First-principles data

## Br2 adsorbed on Si(100)-(2×1), with one H on each dimer atom, coverage 0.85 per nm², intact
r²SCAN+rVV10 results
remark: at best metastable, as a reacted form is lower in r2SCAN+rVV10
shortest interfacial Br-H bond, adsorbate Br to substrate H: 2.09 Å
largest Br-Br bond length change upon adsorption: 0.070 Å